{"formula": "orthorhombic NiCo2Ru6Nb3", "sg": "Pmm2", "case": "at 8 gigapascals", "xc": "PET-OMat-S (machine-learned potential)", "volume [Å³/atom]": 13.6}